Computed values

## Ga4 Se7 Sr1 (space group Pc, monoclinic), temperature: 900, bands: hse06, carriers: holes, doping: 19
strained cells' stresses (r²SCAN+rVV10) results
longitudinal elastic modulus (AMSET input): 50 GPa

## (110)-oriented Ge1 S4 Sr2 surface (space group Ama2, orthorhombic)
r2SCAN meta-GGA results
surface formation energy: 0.4 J/m2

## In2 P4 Sn1 Zn1 (space group I-42m, tetragonal)
r2SCAN meta-GGA results
maximum directional lattice thermal conductivity at room temperature from the Boltzmann transport equation with r2SCAN: 39.03 W/m-K

## wurtzite-derived ZnSiN<sub>2</sub>
an optimally tuned hybrid (PBE-based, with a spin-orbit correction) results
excess of the minimum direct energy gap over E<sub>g</sub> as predicted by the optimally tuned hybrid: 0.31 eV

## Al1 Li1 Se4 Sn1 (space group I-4, tetragonal)
r²SCAN+rVV10 results
G: 16 GPa
Young modulus: 40 GPa

## In1 Pd2 Te1 (space group P-6m2, hexagonal)
DFT (PBEsol) results
E<sub>form</sub>: -0.4 eV atom⁻¹

## N2 Te1 Th2 (space group I4/mmm, tetragonal)
rev-vdW-DF2 results
E<sub>form</sub>: -1.9 eV atom⁻¹

## Ba2 O5 Se1 (space group C2/m, monoclinic), gap: HSE06, wavelength: 589, thickness: 500
r²SCAN with independent particles and HSE06's gap, at long wavelengths results
n(0) (IPA): 1.747
long-wavelength birefringence in the independent-particle approximation: 0.035